We ran LDA (VWN) on CaClI in #12 (under uniaxial strain of +1.5% in the [001] direction) and found that its theoretical electronic band gap is 3.95 eV.

We ran HSE06 on GaAlBaSe₄ in #40 (under uniaxial strain of +1.5% in the [001] direction) and found that its theoretical electronic band gap is 3.37 eV.

We ran r²SCAN0+SOC on AlLuY₂O₆ in #148 (biaxial ε∥ = +2%, (101̄0) plane) and found that its theoretical electronic band gap is 6.94 eV.

When Al₂GaInN₄ in #12 (at a pressure of 4 GPa) is calculated with PBE0, the theoretical electronic band gap is 4.36 eV.

When Ni₂BaGe₂O₇ in #139 is calculated with HISS (remark: not the ground state), the theoretical electronic band gap is 2.99 eV.

We ran r²SCAN+D3(BJ) on cubic cesium calcium bromide and found that its theoretical electronic band gap is 5.26 eV.

When PbLiNaGeS₄ in #82 is calculated with HSE06, the theoretical electronic band gap is 3.08 eV.

We ran HISS on V2AlC MAX phase in P63/mmc (-1% biaxial strain in the (10-10) plane) and found that its theoretical electronic band gap is 0.00 eV. As measured, unstrained V2AlC (MAX phase, P63/mmc) has a band gap of 0 eV (a metal, no gap).

We ran PBEsol on MoVTi₂N₂ in #44 (under uniaxial strain of -1% in the [001] direction) and found that its theoretical electronic band gap is 0.00 eV.

When MgMoBr6 in R-3 is calculated with LDA, the theoretical electronic band gap is 0.00 eV.

When ordered Si₀.₅Ge₀.₅Cl₂ in #31 (biaxial ε∥ = +2%, (100) plane) is calculated with mTASK, the theoretical electronic band gap is 3.22 eV.

When InCu₂Rh in #123 (ε = +2.4% along [001], all other strain components zero) is calculated with TM, the theoretical electronic band gap is 0.00 eV.

We ran HSE06 on AlBAsSb in #160 (at a pressure of 8 GPa) and found that its theoretical electronic band gap is 0.00 eV.

We ran r²SCAN on Cd₃Pd₂ in #164 and found that its theoretical electronic band gap is 0.00 eV.

When Mg₂SeI₂ in #164 is calculated with HSE06+D3(BJ), the theoretical electronic band gap is 3.35 eV.

When NiVBaP₂ in #119 (biaxial ε∥ = +1.6%, (110) plane) is calculated with vdW-DF-cx, the theoretical electronic band gap is 0.00 eV.